Simulation summary

- SrY$_{2}$O$_{4}$ (strontium yttrium oxide) in Cmcm, temp. 300 K: r²SCAN phonon frequency at which cumulative κ$_{lat}$ reaches 50% of the total 81 cm^-1, phonon frequency at which cumulative κ$_{lat}$ reaches 90% of the total 196 cm^-1
- rhombohedral samarium oxyfluoride, temp. 600 K: r²SCAN phonon frequency at which cumulative κ$_{lat}$ reaches 50% of the total 69 cm^-1, phonon frequency at which cumulative κ$_{lat}$ reaches 90% of the total 191 cm^-1